Simulation summary

compound  symmetry  method  smallest direct gap from eigenvalue self-consistent GW0 [eV]
hexagonal KSbZn  P6₃/mmc  evGW0 from r2SCAN  1.49
hexagonal CaH₆IrRb  P6₃mc  evGW0 from PBE  6.12
CdGeP2S6  R3  evGW0 from r2SCAN  3.46
rhombohedral Cl₃H₄N  R3m  evGW0 from r2SCAN  5.87